Calculated properties

Nb2AlC MAX phase [P63/mmc], Mg substituting for Al, 1 in 8 by HISS -> density of states within about 0.4 eV of the Fermi level 0.285 states/eV per atom
NaO₄U [R3̄m, No. 166], neutral O vacancy (4-fold site), 24-atom host supercell by GGA-PBEsol (remark: doubtful) -> density of states within about 0.4 eV of the Fermi level 0.581 states/eV per atom, spin polarisation near the Fermi level -27.67 %
Ru₂Si₂Zr [I4/mmm, No. 139], neutral Ru vacancy, 25-atom host supercell by optB88-vdW -> density of states within about 0.4 eV of the Fermi level 0.472 states/eV per atom
SiZr₂ [I4/mcm, No. 140], Co-for-Si substitution, on 1 of 8 sublattice sites by GGA-PBEsol -> density of states within about 0.4 eV of the Fermi level 0.802 states/eV per atom